Computed values

TiGa3 (I4/mmm), start: PBEsol / G0W0@PBEsol / G0W0/PBEsol hot-electron lifetime at 2 eV: 5.7 fs / inelastic mean free path λ for electrons at 2 eV from one-shot GW with a PBEsol starting point: 1.9 nm / quasihole lifetime at 2 eV from one-shot GW on top of PBEsol: 8.8 fs / inelastic mean free path λh for holes at 2 eV from one-shot GW with a PBEsol starting point: 5.8 nm / inelastic mean free path λ for electrons at 5 eV from one-shot GW with a PBEsol starting point: 1.0 nm
Co3Mn (P4/mmm) / G0W0@PBEsol / G0W0/PBEsol hot-electron lifetime at 2 eV: 3.2 fs / inelastic mean free path λ for electrons at 2 eV from one-shot GW with a PBEsol starting point: 1.2 nm / inelastic mean free path λ for electrons at 5 eV from one-shot GW with a PBEsol starting point: 1.0 nm / quasihole lifetime at 2 eV from one-shot GW on top of PBEsol: 2.9 fs / inelastic mean free path λh for holes at 2 eV from one-shot GW with a PBEsol starting point: 0.4 nm / ratio of majority-spin to minority-spin electron inelastic mean free paths at 2 eV (G0W0 on PBEsol): 18.9
Fe8Co3Au (P4/mmm), start: PBEsol / G0W0@PBEsol / G0W0/PBEsol hot-electron lifetime at 2 eV: 3.3 fs / inelastic mean free path λ for electrons at 2 eV from one-shot GW with a PBEsol starting point: 1.0 nm / quasihole lifetime at 2 eV from one-shot GW on top of PBEsol: 4.1 fs / inelastic mean free path λh for holes at 2 eV from one-shot GW with a PBEsol starting point: 0.5 nm / inelastic mean free path λ for electrons at 5 eV from one-shot GW with a PBEsol starting point: 1.2 nm / ratio of majority-spin to minority-spin electron inelastic mean free paths at 2 eV (G0W0 on PBEsol): 37.6
NiCoFe2 (Fm-3m) / G0W0@PBEsol / G0W0/PBEsol hot-electron lifetime at 2 eV: 2.0 fs / inelastic mean free path λ for electrons at 2 eV from one-shot GW with a PBEsol starting point: 1.5 nm / inelastic mean free path λ for electrons at 5 eV from one-shot GW with a PBEsol starting point: 1.1 nm / quasihole lifetime at 2 eV from one-shot GW on top of PBEsol: 3.1 fs / inelastic mean free path λh for holes at 2 eV from one-shot GW with a PBEsol starting point: 0.6 nm / ratio of majority-spin to minority-spin electron inelastic mean free paths at 2 eV (G0W0 on PBEsol): 19.6